Rh interstitial in a-Ti42C17N41, inserted into the largest voids, then relaxed, average over sites | r2SCAN (remark: a learned potential made the glass) | Bader charge of Rh at its equilibrium site: 0.05 e | V_Bader(Rh) at the energy minimum: 17.6 Å^3 | Rh magmom, relaxed site: 0.0 μB | separation of the rhodium atom from its closest neighbor in the relaxed state: 2.04 Å
a-Si3N4 with 4.3 NH2/nm² and 4.3 NH/nm², reaction N-H* + Hf(NMe2)4 → N-Hf(NMe2)3* + HNMe2 (Hf(NMe2)4 = tetrakis(dimethylamido)hafnium) at a full inhibitor layer of trichloro(propyl)silane (bound by Si(nPr)Cl3 + H* → SiC3H7Cl2* + HCl; 2.6 per nm²), 1.16 nm² supercell | r2SCAN+rVV10 (remark: not checked against measurements; an unconfirmed saddle; its edge-sharing tetrahedra may be unusually reactive; one patch of a glass that a learned potential made; the slab has a lower form) | apparent activation energy relative to the separated reactants: 1.70 eV | activation barrier relative to the adsorbed state: 2.49 eV | inhibitor-induced shift in transition-state energy (inhibited minus uninhibited surface, each at its best site): 2.61 eV